{"compound": "fluorinated MgO(111), with 13.1 bridging F per nm²", "system": "surface Mg atom (bonded to 3 F and 3 O; 1.0 Å below the surface's top heavy atom; one of 12 alike)", "method": "PBEsol ΔSCF on r2SCAN+rVV10 geometries", "remark": "its lab check passed, but had no case like this", "Mg 2p3/2 binding energy shift relative to the substrate peak [eV]": 0.74}